Crystal, Case, Functional, Remark, Result
a bilayer of GaSe-type GaInSe2 (Se-In-Ga-Se from the bottom) on SnSe2 in AbC CbbC stacking, "sites lettered from the bottom, anions in capitals, strained to a common lattice", r2SCAN+rVV10, not checked against measurements, energy relative to AbC AccA stacking 77.21 meV per unit cell; spacing of the atomic planes bounding the van der Waals gap 3.855 Å; electrostatic potential step Δφ across the slab (vacuum above minus below) 278.7 mV
a bilayer of GaSe-type GaInS2 (S-In-Ga-S from the bottom) on SnS2 in AbC CbbC stacking, "sites lettered from the bottom, anions in capitals, strained to a common lattice", HSE06-D3(BJ) on r2SCAN+rVV10 geometries, "not checked against measurements; sensitive to the layer spacing, which this method didn't relax", energy relative to AbC AccA stacking 107.06 meV per unit cell
an antiparallel bilayer of GaSe-type AlSe on SnS2 with its upper layer shifted 7/12 of the cell's long diagonal from AbC CbbC stacking, "sites lettered from the bottom, anions in capitals, strained to a common lattice, AbC AccA is at 1/3", r2SCAN+rVV10, not checked against measurements, energy relative to AbC AccA stacking 12.03 meV per unit cell; spacing of the atomic planes bounding the van der Waals gap 3.296 Å; electrostatic potential step Δφ across the slab (vacuum above minus below) 57.8 mV
bilayer of GaSe-type Ga2SSe (Se-Ga-Ga-S from the bottom) on PtSe2 in AbC BaaB stacking, "site order bottom to top, uppercase = anion, coherently strained layers", rev-vdW-DF2, not checked against measurements; sensitive to the choice of valence shells, energy relative to AbC AccA stacking -2.76 meV per unit cell; spacing of the atomic planes bounding the van der Waals gap 3.086 Å
bilayer of GaSe-type Ga2SeTe (Se-Ga-Ga-Te from the bottom) on SnSe2 in AbC BaaB stacking, "site order bottom to top, uppercase = anion, coherently strained layers", HSE06-D3(BJ) on r2SCAN+rVV10 geometries, "not checked against measurements; sensitive to the layer spacing, which this method didn't relax", energy relative to AbC AccA stacking -0.92 meV per unit cell
a bilayer of GaSe-type Ga2SeTe (Se-Ga-Ga-Te from the bottom) on ZrSe2 with its upper layer shifted 7/12 of the cell's long diagonal from AbC CbbC stacking, "sites lettered from the bottom, anions in capitals, strained to a common lattice, AbC AccA is at 1/3", r2SCAN+rVV10, not checked against measurements, energy relative to AbC AccA stacking 18.12 meV per unit cell; spacing of the atomic planes bounding the van der Waals gap 3.287 Å; electrostatic potential step Δφ across the slab (vacuum above minus below) 341.0 mV
bilayer of GaSe-type Ga2SSe (S-Ga-Ga-Se from the bottom) on ZrS2 in AbC BaaB stacking, "site order bottom to top, uppercase = anion, coherently strained layers", HSE06-D3(BJ) on r2SCAN+rVV10 geometries, "not checked against measurements; sensitive to the layer spacing, which this method didn't relax", energy relative to AbC AccA stacking 11.78 meV per unit cell
bilayer of GaSe-type GaInS2 (S-Ga-In-S from the bottom) on PtSe2 in AbC CbbC stacking, "site order bottom to top, uppercase = anion, coherently strained layers", DFT-LDA, not checked against measurements, energy relative to AbC AccA stacking 81.96 meV per unit cell; spacing of the atomic planes bounding the van der Waals gap 3.729 Å; electrostatic potential step Δφ across the slab (vacuum above minus below) -307.2 mV